Calculations on Ca2PdZrO6 (space group P21, No. 4) with r2SCAN yield a density of 5.11 g/cm^3, a formation energy ΔE_cp relative to the most competing phases of 22 meV atom⁻¹ and an energy of cohesion of 5.72 eV/atom. Calculations on a (120)-oriented surface of InAl4N5 (space group I-4, No. 82) with r2SCAN yield an E_vac − E_VBM of 5.57 eV. With r2SCAN, we obtain for Sr3ZrSe5 (space group Pnma, No. 62) a density of 4.41 g/cm^3, a formation energy ΔE_cp relative to the most competing phases of 120 meV atom⁻¹ and an energy of cohesion of 4.63 eV/atom. Calculations on a (100)-oriented surface of Sc4C3 (space group I-43d, No. 220) with r2SCAN+rVV10 yield a work function of 2.67 eV. With r2SCAN+rVV10, we obtain for Y3AlSb4 (space group P3m1, No. 156) a density of 5.50 g/cm^3, a formation energy ΔE_cp relative to the most competing phases of 20 meV atom⁻¹, an energy of cohesion of 4.59 eV/atom and a N(E_F) of 0.12 per eV per atom. Calculations on K4LiSn2N3 (space group P1, No. 1) with r2SCAN yield a density of 2.54 g/cm^3, a formation energy ΔE_cp relative to the most competing phases of 72 meV atom⁻¹ and an energy of cohesion of 2.81 eV/atom. Calculations on YInHfTe5 (space group P31m, No. 157) with r2SCAN+rVV10 yield a magnetization M of 0.00 μB/atom. Calculations on Ba2AgC (space group P1, No. 1) with r2SCAN yield a formation energy from the elements of -0.18 eV/atom.